Crystal	Symmetry	Method	Remark	Maximum on-site magnetic moment [μB]	μ0M [T]	Magnitude of the spin polarization at the Fermi level [%]	Magnetic energy difference ΔE = E_other − EFM (lowest-energy other order) [meV per magnetic atom]
copper tungsten oxide (CuW3O9)	P4/mmm	r2SCAN	the magnetic order is undecided	0.14	0.03	9	1
potassium iron arsenide (KFe2As2)	I4/mmm	r²SCAN+rVV10	-	2.82	0.00	0.0	-252
YAl intermetallic	Cmcm	r2SCAN	-	0.15	0.09	21	26
Cr3Pt	Pm-3n	BEEF-vdW	-	2.02	0.00	0.0	-144